Calculated properties

DFT (PBEsol) gives rhombohedral antimony (under an applied pressure of 1.5 GPa) a volume strain ε$_V$ of -3.004 %.
DFT (PBEsol) gives BCT-zinc oxide (under an applied pressure of 3 GPa) a volume strain ε$_V$ of -2.203 %.
DFT (PBEsol) gives TiVO4 (space group I-4m2) (at 8 GPa) a volume strain ε$_V$ of -4.857 %.
rev-vdW-DF2 predicts that Pb2NiN2 (space group I4/mmm) (at 8 GPa) has a volume strain ε$_V$ of -11.73 %.
DFT (r2SCAN) predicts that HfZr$_3$O$_8$ (space group No. 123) (under an applied pressure of 3 GPa) has a volume strain ε$_V$ of -1.123 %.
DFT (PBE) predicts that gamma-pentaniobium trisilicide (under an applied pressure of 2 GPa) has a volume strain ε$_V$ of -1.049 %.
DFT (r2SCAN) predicts that Mg6Sb3As (space group R-3m) (at 1 GPa) has a volume strain ε$_V$ of -2.064 %.
DFT (PBEsol) predicts that NaScO2 (space group I41/amd) (at 6 GPa) has a volume strain ε$_V$ of -4.391 %.
DFT (PBEsol) predicts that GdCuInO4 (space group I4mm) (at 4 GPa) has a volume strain ε$_V$ of -2.443 %.
DFT (r2SCAN) gives indium fluoride (space group No. 167) (under an applied pressure of 12 GPa) a volume strain ε$_V$ of -17.72 %.
DFT (PBEsol) gives MoZrHf$_2$N$_4$ (space group No. 156) (under an applied pressure of 10 GPa) a volume strain ε$_V$ of -3.410 %.
PBE+D3(BJ) predicts that Sn$_2$SSe$_2$Te (space group No. 156) (under an applied pressure of 4 GPa) has a volume strain ε$_V$ of -8.468 %.
rev-vdW-DF2 gives GeSi$_4$C$_4$Sn (space group No. 156) (under an applied pressure of 2 GPa) a volume strain ε$_V$ of -2.577 %.
DFT (PBEsol) predicts that SnCuCaO$_4$ (space group No. 107) (under an applied pressure of 3 GPa) has a volume strain ε$_V$ of -2.144 %.
DFT (LDA) predicts that Nb$_3$TaN$_4$ (space group No. 156) (under an applied pressure of 6 GPa) has a volume strain ε$_V$ of -1.670 %.
DFT (PBEsol) predicts that CSi$_7$ (space group No. 156) (under an applied pressure of 6 GPa) has a volume strain ε$_V$ of -5.315 %.
DFT (PBE) gives boron subphosphide (space group No. 166) (under an applied pressure of 3 GPa) a volume strain ε$_V$ of -1.464 %.
DFT (PBEsol) predicts that CuLi$_2$AgS$_2$ (space group No. 187) (under an applied pressure of 12 GPa) has a volume strain ε$_V$ of -15.99 %.
DFT (PBEsol) predicts that Sc3InAl2N6 (space group P3m1) (at 8 GPa) has a volume strain ε$_V$ of -3.354 %.
DFT (r2SCAN) predicts that Bi$_2$Th (space group No. 129) (under an applied pressure of 4 GPa) has a volume strain ε$_V$ of -5.155 %.
DFT (PBEsol) predicts that RuNiSi2 (space group P4/mmm) (at 3 GPa) has a volume strain ε$_V$ of -1.225 %.
DFT (PBEsol) gives Ba3Au2 (space group R-3) (at 2 GPa) a volume strain ε$_V$ of -7.087 %.
DFT (PBEsol) gives gallium arsenide (space group No. 194) (under an applied pressure of 4 GPa) a volume strain ε$_V$ of -4.477 %.
DFT (PBE) gives Al$_7$Cu$_3$Co$_2$Ru$_2$ (space group No. 99) (under an applied pressure of 6 GPa) a volume strain ε$_V$ of -3.602 %.
DFT (PBEsol) predicts that In$_2$Cu (space group No. 164) (under an applied pressure of 4 GPa) has a volume strain ε$_V$ of -5.512 %.
DFT (PBEsol) gives MoTi$_2$N$_3$ (space group No. 139) (under an applied pressure of 12 GPa) a volume strain ε$_V$ of -3.420 %.
DFT (r2SCAN) gives NbWMo (space group P3m1) (at 4 GPa) a volume strain ε$_V$ of -1.494 %.
DFT (r2SCAN) predicts that SnIn$_2$CuO$_6$ (space group No. 187) (under an applied pressure of 20 GPa) has a volume strain ε$_V$ of -9.056 %.
DFT (PBE) gives Rb3Na2Br5 (space group I4/mmm) (at 2 GPa) a volume strain ε$_V$ of -11.01 %.
DFT (PBEsol) gives Bi$_2$PbTe$_4$ (space group No. 119) (under an applied pressure of 1.5 GPa) a volume strain ε$_V$ of -3.401 %.
DFT (PBE) predicts that LaBiSc2O6 (space group P3m1) (at 2.5 GPa) has a volume strain ε$_V$ of -2.398 %.
DFT (PBEsol) gives NiCuIn (space group P3m1) (at 15 GPa) a volume strain ε$_V$ of -8.450 %.